Simulation summary

1. single Cl-for-O substitution in a low-density model of amorphous InGaZnO₄ at 4.75 g/cm³: HSE06 (remark: a learned potential made the glass; not checked against measurements; the sites that gave a value needn't be typical) width (standard deviation) of the distribution over sites of V_O filling energies (from half a molecule of Cl₂, charge going from 0 to +1, EF = E_CBM) 0.39 eV, width (standard deviation) of the distribution over sites of V_O filling energies (from half a molecule of Cl₂, charge going from +2 to +1, EF = E_CBM) 0.84 eV
2. pristine NiSi(010) in the Pnma setting with b as the smallest lattice parameter, Cl atom (in Cl4Si2; bonded to Si, and to Si of the surface) of reacted Si2Cl6 (split into Cl4Si2 (on Ni and Si) and 2 × Cl (on Si)), at a coverage of 0.89/nm²: RPBE ΔSCF on r2SCAN+rVV10 geometries (remark: its lab check passed, but had no case like this; the thin slab distorts; the surface is metastable, as it has a lower form; other products may be lower) Cl 2p3/2 core-level binding energy relative to EF (calibrated against one experimental peak) 199.47 eV
3. gaseous FeH2(CO), name: carbonyldihydridoiron: ωB97X-D3(BJ) (remark: a ground state's spin is unsure) charge on the Fe atom from Hirshfeld population analysis (HPA) 0.24 e, Hirshfeld charge on each H atom -0.19 e, Hirshfeld partial charge on the carbonyl (CO) ligand 0.14 e, integrated spin density on the Fe atom (Hirshfeld partitioning) 3.78, Hirshfeld atomic spin population of each H 0.06, Hirshfeld spin population of the CO ligand 0.09
4. aqueous [In(C2H3N)(H2O)5]³⁺, octahedral, singlet, ligand bound by 1 N; ligand, in any protonation state: acetonitrile: ωB97M-V/SMD//B3LYP-D4 with no outer waters ligand N–In Wiberg bond order 0.41, smallest WBI between In and a coordinated water molecule 0.32, largest In–water Wiberg bond order 0.33
5. hydroxylated (101) surface of α-cristobalite SiO₂, 4.9 OH nm⁻², all single silanols, reaction O-HfCl3* + H2S → O-HfCl2(SH)* + HCl (co-reactant's ligand exchange; following O-H* + HfCl4 → O-HfCl3* + HCl; the grafted Hf is bonded to one O and one OH of the surface), A = 1.63 nm² per surface cell: r2SCAN+rVV10 (remark: the saddle covers only part of the step; the saddle may be that of another motion) Bader charge on the reacting O atom in the transition state -1.40 e, Bader charge on the reacting Hf atom in the transition state 2.54 e, Bader charge on the reacting Cl atom in the transition state -0.63 e, Bader charge on the reacting S atom in the transition state -0.57 e
6. isolated neutral Ba–W diatomic system, lowest-energy electronic state found: scalar-relativistic r2SCAN energy of the next electron configuration found above the lowest at 1.5 Å separation 0.03 eV, energy of the next electron configuration found above the lowest at 1.6 Å separation 0.45 eV, energy of the next electron configuration found above the lowest at 1.8 Å separation 0.66 eV, energy of the next electron configuration found above the lowest at 2 Å separation 0.40 eV, energy of the next electron configuration found above the lowest at 2.2 Å separation 0.17 eV, energy of the next electron configuration found above the lowest at 2.4 Å separation 0.27 eV
7. β-Si3N4(0001) with 6.0 NH2 and 6.0 NH per nm², after replacing 2.0 NH2 per nm² by Cl, reaction NH2(surface) + 1/2 Cl2(g) → Cl(surface) + 1/2 N2(g) + H2(g), 1.50 nm² cell: rev-vdW-DF2//r2SCAN+rVV10 (remark: not checked against measurements) average reaction energy from zero to this coverage -0.48 eV
8. adsorbed CH₂C on Si–Ti-terminated C54-TiSi₂(131) (lattice constants ordered a < b < c): rev-vdW-DF2 adsorbate net charge from Bader charge analysis -1.63 e, work function change upon adsorption at one adsorbate per 1.11 nm² -0.12 eV, highest unscaled harmonic adsorbate frequency ω_max 3063 1/cm
9. antipolar Pbca-ZrO₂ with 6.25% of the host cations replaced by samarium and 1.56% of the oxygen sites left vacant to compensate, 0 GPa, Zr₃₀Sm₂O₆₃ quasirandom supercell, single configuration: HSE06 on r2SCAN+rVV10 geometries (remark: not checked against measurements) energy relative to the polar orthorhombic Pca2_1 phase -1.7 meV per formula unit
10. solution-phase oxidation by HO₂⁻ of the Ge–Si linkage in Ge(SiH₃)(OH)₂–SiH₃ (a cluster mimicking SiGe, with water as solvent), 1 further explicit water, etchant at 1 mol/L, multistep oxidation: r2SCAN-D4/SMD//B3LYP-D4 (remark: this method missed its lab check; the change with temperature is unreliable; with so few waters the separated reactants lie too high, so the etchant seems too reactive; ωB97M-V's barriers for Ge and SiGe are far above those from measured etch rates) log10 of the reaction rate per bond in 1/s from the Eyring equation at 80 °C with 1 M etchant 9.8
11. an isolated pair of neutral O and La atoms, lowest electronic state found, relative to the separate atoms: scalar-relativistic r2SCAN (remark: not checked against measurements; the basis may hold a barely bound electron too tightly) two-body interaction energy at 0.35 Å separation 2288.3 eV
12. complexation equilibrium Au(H₂O)₂⁺ + C₃H₄N₂ = Au(C₃H₄N₂)(H₂O)⁺ + H₂O in aqueous medium, ligand, in any protonation state: imidazole: r2SCAN-D4/SMD//B3LYP-D4 with no outer waters (remark: the same calculation in ωB97M-V/SMD missed its lab check; the method's mean absolute error on like measurements is 8.8 log units) decadic logarithm of the complexation constant at 25 °C 14.8